crystal & case & functional & remark & result \\
\hline
thermal NiSi ALD sequence NiCp(NO)/purge/SiH3N(CH3)2/purge on Ni/Si-terminated NiSi(111) & doses: 10 Pa for 2 s then 100 Pa for 10 s, with 5 s purges & a mean-field microkinetic model on r²SCAN+rVV10//rev-vdW-DF2 (worse than guessing on published processes) & this model missed its lab check; the model has no sink for the precursor's carbon, so any that stays limits growth; saturation is unsure, as dense layers rebuild the surface; no growth of NiSi, with solid C favoured; that may be false, as this functional puts deposition too far uphill; not yet steady & net Ni atom uptake per ALD cycle at 400 °C 0.00 atoms/nm²; net Si atom uptake per ALD cycle at 400 °C 0.00 atoms/nm² \\
NiSi2 thermal ALD (substrate: Si-terminated NiSi2(111), first pulse: Ni(tmeda)Cl2, second pulse: Si3H8) & doses: 10 Pa for 2 s then 100 Pa for 10 s, with 5 s purges, tmeda: tetramethylethylenediamine & a mean-field microkinetic model on optB88-vdW//rev-vdW-DF2 (worse than guessing on published processes) & this model missed its lab check; growth from the precursor alone may be false; the model has no sink for the precursor's carbon, so any that stays limits growth; some by-products' volatility is assumed; saturation is unsure, as dense layers rebuild the surface; no growth of NiSi2; that may be false, as this functional puts deposition too far uphill; not yet steady & net Ni atom uptake per ALD cycle at 100 °C 0.017 atoms/nm²; net Si atom uptake per ALD cycle at 100 °C -0.0097 atoms/nm² \\